Calculated properties

crystal  space group  system  functional  remark  result  lab value
monoclinic Co2Pd3Pt4  C2/m  same cell size and shape as Co2Pd3Ni4  GGA-PBEsol  -  density of states within about 0.2 eV of the Fermi level 1.021 states/eV per atom; spin polarisation near the Fermi level -25.58 %; largest spin moment on one atom 1.769 μB  -
cubic Ti2Ir6B  Fm-3m  -  BEEF-vdW  -  density of states within about 0.2 eV of the Fermi level 0.391 states/eV per atom  -
AlB2-type HfB2  P6/mmm  -  r²SCAN  -  density of states within about 0.2 eV of the Fermi level 0.099 states/eV per atom  -
orthorhombic CoFe  Pmma  -  mBEEF  not the ground state  density of states within about 0.2 eV of the Fermi level 1.032 states/eV per atom; mean Fermi velocity 2.649 10⁵ m/s; spin polarisation near the Fermi level -75.41 %; largest spin moment on one atom 2.629 μB  CoFe (Pm-3m): ordered moment = 2.8 μB (for Fe, ordered alloy, approximate, neutron diffraction and magnetization)
orthorhombic Ni3B2  Immm  uniaxially strained by +2% along [001]  r2SCAN+rVV10  -  density of states within about 0.2 eV of the Fermi level 0.340 states/eV per atom  -
A15 Ti3Ir  -  uniaxially strained by +2.25% along [110]  r²SCAN  doubtful: the cells may differ in a second way, such as a distortion that only some of them made, so their differences needn't come from the stated change  density of states within about 0.2 eV of the Fermi level 1.110 states/eV per atom  -
LuNb2Al4  I4/mmm  +3% biaxial strain in the (001) plane  r2SCAN+SOC  -  density of states within about 0.2 eV of the Fermi level 0.512 states/eV per atom; energy relative to the unstrained cell 25.16 meV/atom; mean in-plane stress, positive in tension 6.804 GPa  -
orthorhombic NiFe3O6  Cmmm  -  GGA-PBEsol  -  density of states within about 0.2 eV of the Fermi level 0.809 states/eV per atom; spin polarisation near the Fermi level -20.76 %; largest spin moment on one atom 1.956 μB  -
trigonal RbIrSbO6  P312  under +3.6% shear between [11-20] and [0001]  GGA-PBEsol  -  density of states within about 0.2 eV of the Fermi level 0.654 states/eV per atom; spin polarisation near the Fermi level 36.05 %; largest spin moment on one atom 0.753 μB  -
tetragonal Au3Bi  I4/mmm  -  GGA-PBEsol  -  density of states within about 0.2 eV of the Fermi level 0.429 states/eV per atom; mean Fermi velocity 6.943 10⁵ m/s  -
tetragonal I  I4/mmm  P = 2 GPa  GAM  -  density of states within about 0.2 eV of the Fermi level 0.494 states/eV per atom; mean Fermi velocity 12.30 10⁵ m/s  -
rhombohedral ZnFe2CrO6  R3  -  vdW-DF-cx  -  density of states within about 0.2 eV of the Fermi level 0.558 states/eV per atom; spin polarisation near the Fermi level -96.95 %; largest spin moment on one atom 3.598 μB  -
hexagonal AlB2  P6/mmm  same cell size and shape as MgB2  PBEsol+SOC  -  density of states within about 0.2 eV of the Fermi level 0.143 states/eV per atom  -
Ti2PtAl3  Cmmm  +1.5% shear strain between [100] and [010]  r²SCAN  -  density of states within about 0.2 eV of the Fermi level 0.613 states/eV per atom; energy relative to the unstrained cell 1.099 meV/atom; shear stress 1.533 GPa  -
ZnSnSeTe  Amm2  -  rVV10  -  density of states within about 0.2 eV of the Fermi level 0.459 states/eV per atom; mean Fermi velocity 6.104 10⁵ m/s  -
orthorhombic MnTe2  Cmce  under biaxial strain of +1.6% in the (001) plane, other dimensions fixed  rev-vdW-DF2  -  density of states within about 0.2 eV of the Fermi level 0.736 states/eV per atom; spin polarisation near the Fermi level -13.09 %; largest spin moment on one atom 3.002 μB; magnetocrystalline anisotropy (positive for an easy axis) 0.791 meV/atom; magnetocrystalline anisotropy per volume (positive for an easy axis) 4.789 MJ/m³; orbital moment of the most magnetic element 0.075 μB  unstrained MnTe2 (cubic, Pa-3): ordered moment = 5 μB (for Mn, 4.2 K)
orthorhombic TiW2Al6  C222  P = 9 GPa  vdW-DF  -  density of states within about 0.2 eV of the Fermi level 0.779 states/eV per atom  -
LaY3Ag2  P4/mmm  +2.4% uniaxial strain along [110]  GGA-PBEsol  -  density of states within about 0.2 eV of the Fermi level 1.140 states/eV per atom; energy relative to the unstrained cell 3.016 meV/atom; uniaxial stress, positive in tension 1.508 GPa  -
hexagonal Ti4SnSiC2  P-6m2  uniaxially strained by +1% along [11-20]  HSE  -  density of states within about 0.2 eV of the Fermi level 0.307 states/eV per atom; energy relative to the unstrained cell 1.250 meV/atom; uniaxial stress, positive in tension 2.939 GPa  -
Al4NAs3  Amm2  at 8 GPa  GGA-PBEsol  -  density of states within about 0.2 eV of the Fermi level 0.130 states/eV per atom  -
V6CrRu  Cmmm  at 10 GPa  BEEF-vdW  -  density of states within about 0.2 eV of the Fermi level 1.027 states/eV per atom  -
tetragonal TaPd  P4/nmm  -  LAK  -  density of states within about 0.2 eV of the Fermi level 0.442 states/eV per atom; mean Fermi velocity 5.143 10⁵ m/s  -
tetragonal Nb3Mo2Cu  P4/mmm  -  rev-vdW-DF2  -  density of states within about 0.2 eV of the Fermi level 0.855 states/eV per atom  -
MoZn  I4/mmm  -1% biaxial strain in the (100) plane  r2SCAN+rVV10  -  density of states within about 0.2 eV of the Fermi level 0.336 states/eV per atom; energy relative to the unstrained cell 3.249 meV/atom; mean in-plane stress, positive in tension -3.576 GPa  -
monoclinic Cu7Sn3  C2/m  -  vdW-DF2  -  density of states within about 0.2 eV of the Fermi level 0.310 states/eV per atom  -
orthorhombic Nb3GaN  Cmcm  under biaxial strain of +1.6% in the (001) plane, other dimensions fixed  GGA-PBEsol  -  density of states within about 0.2 eV of the Fermi level 0.514 states/eV per atom; energy relative to the unstrained cell 10.74 meV/atom; mean in-plane stress, positive in tension 7.244 GPa  -
SrPd5Ga2  Immm  +2.4% biaxial strain in the (100) plane  r²SCAN  -  density of states within about 0.2 eV of the Fermi level 0.302 states/eV per atom; energy relative to the unstrained cell 10.68 meV/atom; mean in-plane stress, positive in tension 3.756 GPa  -
tetragonal CoPtRh3Al3  P4mm  -  PBEsol+SOC  doubtful  density of states within about 0.2 eV of the Fermi level 0.706 states/eV per atom  -
tetragonal Co2Ir4GaAl  P4/mmm  -  GGA-PBEsol  -  density of states within about 0.2 eV of the Fermi level 1.134 states/eV per atom; spin polarisation near the Fermi level -59.09 %; largest spin moment on one atom 1.891 μB; orbital moment of the most magnetic element 0.079 μB; shear modulus (Hill average) 81.84 GPa; Young's modulus (Hill average) 222.4 GPa  -
CuZrP2  P4/nmm  at 3 GPa  r²SCAN  -  density of states within about 0.2 eV of the Fermi level 0.307 states/eV per atom  -
tetragonal FeNi5  P4/mmm  +1% biaxial strain parallel to (001)  HSEsol  -  density of states within about 0.2 eV of the Fermi level 0.432 states/eV per atom; spin polarisation near the Fermi level -51.19 %; largest spin moment on one atom 3.164 μB  -
cubic MnAgCuAl  F-43m  -2% biaxial strain parallel to (001)  LDA  -  density of states within about 0.2 eV of the Fermi level 0.349 states/eV per atom; mean Fermi velocity 7.374 10⁵ m/s; spin polarisation near the Fermi level -5.71 %; largest spin moment on one atom 3.316 μB; magnetocrystalline anisotropy (positive for an easy axis) -0.001 meV/atom; magnetocrystalline anisotropy per volume (positive for an easy axis) -0.013 MJ/m³  -